We ran DFT-r2SCAN on Ir<sub>4</sub>MgZn<sub>2</sub>Zr (P4/mmm) and found that its Zr 4d PDOS per atom integrated over occupied states is 3.1, its E<sub>F</sub>-referenced center of mass of the occupied Zr 4d partial DOS is -3.11 eV, its Ir 5d PDOS per atom integrated over occupied states is 8.3, its E<sub>F</sub>-referenced center of mass of the occupied Ir 5d partial DOS is -2.39 eV, its Zn 3d PDOS per atom integrated over occupied states is 10 and its E<sub>F</sub>-referenced center of mass of the occupied Zn 3d partial DOS is -6.78 eV.